## monoclinic HfO2 [P21/c], Nb on Hf's site next to Sr on Hf's site, charge -2, spin 1/2, about C1 symmetry, nucleus: Hf with 7 O at 2.07 to 2.26 Å, 3.43 Å from the atom with the most spin
PBEsol on HSE06 geometries results
remark: hardly checked against measurements for such a metal; the isotropic part lacks core polarization
Hf-177 isotropic HFCC: 7.94 MHz
¹⁷⁷Hf anisotropic hyperfine parameter b (A∥ = a + 2b): 0.35 MHz